## CaMgGa3 in I-4m2, (100) surface, 6.3 Å film
HSE06 hybrid DFT results
remark: doubtful: the cells may differ in a second way, such as a distortion that only some of them made, so their differences needn't come from the stated change
work function: 3.91 eV

## CuAg4 (100) in No. 87, 9.5 Å slab
r2SCAN meta-GGA results
work function: 4.03 eV

## Rh3La2Ge in No. 166
r²SCAN+SOC results
density of electronic states g(E) within roughly 0.4 eV on either side of the Fermi level: 0.496 states/eV per atom

## Co5Hf4Y in No. 123
HSE06 hybrid DFT results
remark: doubtful: it includes the strain energy of another functional's geometry
ΔE_f: -0.51 eV/atom

## NiPt9Si5 in No. 119
PBEsol+DMFT results
maximum long-time d-shell magnetic moment in the paramagnetic phase: 0.068 μ_B
maximum short-time (τ = 0) d-shell moment: 0.970 μ_B

## Ni2Co5 in No. 12
HSE06 hybrid DFT results
magnetic moment per atom: 1.60 μB/atom

## RhCuSe4 in P2/m
GGA-PBEsol results
lowest zone-centre optic mode frequency (negative when imaginary): 75.53 1/cm

## PtNb2Ti in No. 131, neutral antisite niobium on the titanium sublattice, 32 atoms per supercell
r²SCAN+SOC results
remark: doubtful: the k-mesh, or the interpolation on it, may be too coarse
density of electronic states g(E) within roughly 0.4 eV on either side of the Fermi level: 0.827 states/eV per atom